bare β-Ga2O3 (010) surface, intact adsorbed HfCl4, θ = 0.73 nm⁻² by r²SCAN on r²SCAN+rVV10 geometries (remark: the surface is metastable, as it has a lower form; at best metastable, as a reacted form is lower; a bond of the surface opens) => change in vacuum level on adsorption (after minus before) 0.43 eV
gaseous BH3(OH2), name: aquatrihydridoboron by binary-encounter-Bethe (BEB) theory on G0W0 levels//ωB97X-D3(BJ) (remark: not checked against measurements) => Maxwellian electron-impact ionization rate coefficient at T_e = 2 eV 1.1e-16 m³/s, Maxwellian electron-impact ionization rate coefficient at T_e = 3 eV 1.1e-15 m³/s, Maxwellian electron-impact ionization rate coefficient at T_e = 5 eV 7.6e-15 m³/s, Maxwellian electron-impact ionization rate coefficient at T_e = 10 eV 4.1e-14 m³/s
amorphous Ga-Zn oxide (Ga:Zn = 1:2), O atom (bonded to 1 Ga and 2 Zn; to 1 Ga and 3 Zn without the defect; 1.98 Å from the defect) at interstitial H (charge -1; as a hydroxyl; nearest metals Zn at 2.5 Å, Ga at 2.5 Å, Zn at 2.6 Å, Zn at 2.7 Å and Zn at 3.0 Å) by DFT-r2SCAN (remark: such values missed their lab check; a learned potential made the glass; metals trap two of the electrons, and in HSE06 such forms are almost never as stable as charge +1; includes a lasting rearrangement of the glass) => ¹⁷O quadrupolar coupling constant C_Q 4.55 MHz, asymmetry parameter η of the electric field gradient tensor 0.26
interstitial H near the interfaces of HfO2 over SiO2 on Si(110), d = 6.5 Å into Si from interface 1, upper SiO2/Si(110) face, 2-fold Si coordination for q = +1, 1-fold for q = -1 by DFT-HSE06 (remark: one site in one model; a metastable level; this method missed its lab check; includes rebonding) => vertical CTL (-1 → 0) referenced to the Si VBM 0.27 eV, relaxation energy after the vertical transition from charge -1 to 0 0.32 eV, ΔQ = (Σ m_i ΔR_i²)^½ between charge states 0 and -1 5.3 amu^½ Å
the reaction Ru(Me-amd)2(CO)2* + H* → Ru(Me-amd)(CO)2* + HMe-amd* on Ru(0001), HMe-amd: N,N'-dimethylacetamidine, Me-amd: N,N'-dimethylacetamidinate by harmonic transition-state theory on rev-vdW-DF2 (remark: this method missed its lab check on barriers; the saddle is only one stage's, and another may be higher; the barrier may be far too high, as the path may not begin at the reactant's lowest pose; DFT didn't follow the whole path) => log10 of the forward reaction rate per site in s⁻¹ at unit coverages and 200 °C -3.9, log10 of the forward reaction rate per site in s⁻¹ at unit coverages and 300 °C -0.5, log10 of the forward reaction rate per site in s⁻¹ at unit coverages and 400 °C 1.9
the aqueous oxidation of the Ga-P bond of Ga(OH)2(H2O)-PH2 (a cluster model of GaP) by H2O2, 2 further explicit waters, etchant at 1 mol/L, multistep oxidation by ωB97M-V/C-PCM//B3LYP-D4 (remark: this method missed its lab check; probably too high, as this functional overestimates saddles with a long O-O bond; the metal has fewer neighbors than in many solids, so may react far more easily than its film; the metal may hold too few waters; ωB97M-V's barriers on metals are below measured ones) => activation free energy at 25 °C (largest rise from the reactants or any earlier minimum) 88.0 kJ/mol, base-10 logarithm of the per-bond Eyring rate in s⁻¹ at 25 °C and an etchant concentration of 1 mol L⁻¹ -2.6
Ge-Si bond breaking by acid hydrolysis (H3O⁺, aqueous) in the GeH(OH)2-SiH3 cluster model of SiGe, 3 additional explicit water molecules, 1 M etchant, dissociative pathway by r²SCAN-D4/SMD//B3LYP-D4 (remark: this method missed its lab check; probably too high, as the hydronium must stay beside the bond) => Gibbs free energy of the reactant complex relative to the separated reactants at 25 °C 20.7 kJ/mol, Gibbs energy of the first transition state relative to the separated reactants, Ge-Si breaks and H transfer, 25 °C 186.8 kJ/mol, free energy of the bond-cleaved intermediate (no replacement group bound) with respect to the isolated reactants at 25 °C 135.3 kJ/mol, relative Gibbs energy of the post-reaction complex (25 °C, separated reactants as zero) 0.6 kJ/mol
alpha-Al2O3, (Cl(O)–F(O)) defect complex, charge -1, spin 1/2, about C1 symmetry, nucleus: O with 3 Al at 1.76 to 1.85 Å, 2.6 Å from the atom with the most spin by DD-PBE0 on HSE06 geometries (remark: this charge is never the stable one) => ¹⁷O A_iso -61.2 MHz, anisotropic part b of the ¹⁷O hyperfine interaction (A∥ = a_iso + 2b) -6.55 MHz, ¹⁷O quadrupole coupling constant 3.48 MHz, atomic spin population (Voronoi partitioning) 0.048 electrons
AlN, (Ge(Al)–V(N)) defect complex, charge -1, spin 1/2, about Cs symmetry, nucleus: Al with 3 N at 1.94 to 1.98 Å, with the most spin by PBEsol on HSE06 geometries (remark: this charge is never the stable one; the isotropic part lacks core polarization) => isotropic ²⁷Al HFCC 23.2 MHz, ²⁷Al anisotropic hyperfine constant b (A∥ = a + 2b) 8.55 MHz
monoclinic ZrO2 (space group P21/c, monoclinic), (Ge(Zr)–Nb(Zr)) defect complex, lowest formation energy configuration for each q by DD-r²SCAN (remark: the supercell may bias an open shell's anisotropy; not checked against measurements) => dE_f/dε_∥ ((001) biaxial strain, tension positive, charge state -2, E_F = E_VBM) -145 meV/%, first derivative of the defect formation energy with respect to tensile strain, [100] uniaxial stress, q = -2, Fermi level pinned at the top of the valence band -153 meV/%
TiN(001)/a-SiO2/TiN(001) MIM structure with 1.7 added oxygen atoms per nm², O atom (bonded to 2 Si at 1.62 to 1.65 Å with an angle of 127°; 2.8 Å from the defect's centre; 4.3 Å into the amorphous SiO2 from the electrode's outer plane) at N on O's site (1.9 Å into the amorphous SiO2 from the electrode's outer plane) in a stack by LAK ΔSCF on r²SCAN geometries (remark: atoms' shifts narrowly missed their lab check; one small model of the interface; the shift's zero is unsure by a few tenths of an eV) => O 1s CLS vs. the mean BE 3–5.5 Å from the metal in defect-free a-SiO2 -0.28 eV
short-circuited TiN(111)/Al0.67Sc0.33N(0001)/TiN(111) capacitor with a wurtzite film and Ti-terminated electrodes, 8 cation planes thick, ordered alloy with zigzag chains of the rarer cation, rock-salt TiN strained to fit the film, abrupt single-domain model, with 1 N removed and 1 O added for each outermost cation at its top interface, at the bottom electrode by RPBE on r²SCAN+rVV10 geometries (remark: the same calculation in r2SCAN+rVV10 missed its lab check; the electrode is strained by up to 5.6%; a band edge is near the Fermi level in r2SCAN+rVV10, so carriers may spill into the film; includes any change in the interface's bonding) => Φ_n(P away from electrode) − Φ_n(P toward electrode) -1.21 eV
GaP (space group F-43m), Zn on Ga's site at the Ga core of the Lomer edge dislocation, Burgers vector 1/2⟨110⟩, line along ⟨110⟩, glide plane (001), core structure: 5/7 ring, one defect per 15.4 Å of line by DFT-r2SCAN (remark: this method missed its lab check in Si; may be much too strong, as the cell's other dislocations add to the shear; includes the potential of a charged line, which depends on the cell; the crystal between the cell's cores is strongly sheared) => defect–dislocation binding energy at E_F = E_V + 0.34 eV, positive for attraction 0.31 eV, defect–dislocation binding energy at E_F = E_V + 1.14 eV, positive for attraction 0.06 eV
isolated GaN(0001) slab of 6 cation planes built from the P6_3mc wurtzite phase, 2×2 supercell, 1 OH⁻ adsorbed on the positive surface and as many H⁺ on the negative surface per 35 Å² cell by r²SCAN+rVV10 (remark: not checked against measurements; without spin, though a triplet is lower in r2SCAN+rVV10; includes the effect of the field from its faces' net charge; it may have no barrier to the lower form; only metastable) => surface excess stress per side of the slab, parallel to the 6.37 Å cell axis (negative if compressive) -1.77 N/m, excess in-plane normal force per unit width per face perpendicular to the 6.37 Å cell edge (positive in tension) -1.30 N/m, abs. excess shear stress (per face, along the 6.37 Å cell axis) 0.41 N/m
vapor-phase reaction Cp₂WH₂ + TiCl4 ⟶ Cp₂W(H)Cl + TiHCl3 by transition-state theory with Eckart tunneling on PBE0-D3(BJ)//ωB97X-D3(BJ) (remark: not checked against measurements) => log10 rate constant (cm3 molecule-1 s-1, 100 °C, high-P limit) -26.6, log10 rate constant (cm3 molecule-1 s-1, 200 °C, high-P limit) -24.3, log10 rate constant (cm3 molecule-1 s-1, 300 °C, high-P limit) -22.7, log10 rate constant (cm3 molecule-1 s-1, 400 °C, high-P limit) -21.6
amorphous indium zinc oxide with an atomic In:Zn ratio of 1:2, In atom (bonded to 5 O; 3.69 Å from the defect) at interstitial H (charge -1; as a hydroxyl; nearest metals In at 2.5 Å, In at 2.6 Å, In at 2.8 Å, In at 2.9 Å and In at 3.3 Å) by LAK on r²SCAN geometries (remark: such values missed their lab check, which had only other elements; a learned potential made the glass; metals trap two of the electrons, and in HSE06 such forms are almost never as stable as charge +1; includes a lasting rearrangement of the glass) => nuclear quadrupole interaction constant C_Q(¹¹⁵In) -163 MHz
amorphous multicomponent oxide with In, Ga and Zn cations in a mole ratio of 5:1:3, O atom (bonded to 4 In; 3.07 Å from the defect) at an O vacancy (charge +2; the missing O was bonded to 3 In and 1 Zn; nearest metals Zn at 2.2 Å, In at 2.4 Å, In at 2.5 Å, In at 2.6 Å and In at 3.0 Å) by HSE06 on r²SCAN geometries (remark: such values missed their lab check; a learned potential made the glass) => ¹⁷O quadrupolar coupling constant C_Q 3.03 MHz
amorphous multicomponent oxide with In, Ga and Zn cations in a mole ratio of 10:1:1, O atom (neighbours In at 2.12 Å (which has 5 O), In at 2.12 Å (4 O), In at 2.16 Å (5 O); 2.52 Å from the defect) at an O vacancy holding one H (charge +1; as H on metal; the missing O was bonded to 4 In; nearest metals In at 2.1 Å, In at 2.1 Å, In at 2.5 Å, In at 2.9 Å and Zn at 3.7 Å) by DFT-r2SCAN (remark: not checked against measurements; a learned potential made the glass; without the cell's charged background, about 0.2 eV higher per unit of positive charge; with the core hole its sign may differ) => initial-state O 1s core-level binding energy shift relative to the O average in the defect-free film 0.37 eV, initial-state O 1s core-level binding energy shift relative to the same atom in the defect-free structure 0.23 eV
reaction Ni(CH3CH(CH3)NCHCHNC(CH3)CH3)(iPr-dad)* → Ni(iPr-dad)* + CH3CH(CH3)NCHCHNC(CH3)CH3* on Ni(111), iPr-dad: 1,4-diisopropyl-1,4-diazabutadiene by harmonic transition-state theory on r²SCAN+rVV10//rev-vdW-DF2 (remark: the same calculation in rev-vdW-DF2 missed its lab check on barriers; the saddle has no imaginary mode on a rigid slab; its magnetic state may differ from rev-vdW-DF2's; close to its periodic image, so may depend on the cell's size) => log10 k_b (s⁻¹ per site, unit coverages) at 300 °C 1.6
monoclinic HfO2 (space group P21/c), F on O's site next to Lu on Hf's site, on the O site with 3 Hf neighbours at a mean 2.08 Å, net spin 0 μB at charge 0 and 1 μB at charge -1 by DD-r²SCAN (remark: depends on the cell's size; the host also self-traps holes; such values missed their lab check) => vertical PL energy, valence band hole captured by the defect at q = -1 5.04 eV
adsorbate-free MgO(100), band of the rock of CH3 bonded to Mg and Si (mixed with the rock of CH3 bonded to Si; the higher in wavenumber of 2 such; one mode per cell) at the reacting site after the step SiMe3(NMe2) → SiMe3* + NMe2*, cell covering 1.4 square nanometres by rev-vdW-DF2 (remark: not checked against measurements; the product may have lower forms) => IR intensity per cell with the field normal to the surface 0.0 km/mol
uncovered Au(111) surface, etch step CH3Cl(g) → CH3 (on 1 Au) + Cl (on 3 Au) (CH3Cl breaking its C-Cl bond), simulation cell with a 1.16 nm² cross-section parallel to the surface by transition-state theory on RPBE//r²SCAN+rVV10 (remark: not checked against measurements) => log10 of the gas-surface reaction rate per open site in s⁻¹ at 1 Torr and 25 °C, gas phase as the initial state -31.9, log10 of the gas-surface reaction rate per open site in s⁻¹ at 1 Torr and 250 °C, gas phase as the initial state -17.0, log10 of the gas-surface reaction rate per open site in s⁻¹ at 1 Torr and 600 °C, gas phase as the initial state -8.8
clean In-adatom InN(0001)-(2×2) surface, neutral P atom on N's site, cell cross-section 1.30 nm² parallel to the surface by r²SCAN+rVV10 => Bader charge of P in the sixth atomic layer -1.10 e
W on Ga's site with added F near the interface of amorphous HfO2 on amorphous InGaZnO4, 1.4 Å into the amorphous InGaZnO4 from interface 1 by HISS (remark: one site in one model; the glass itself may hold the carrier; includes a wider rearrangement of the stack; not checked against measurements) => +2/+1 CTL referenced to the VBM of amorphous InGaZnO4 3.51 eV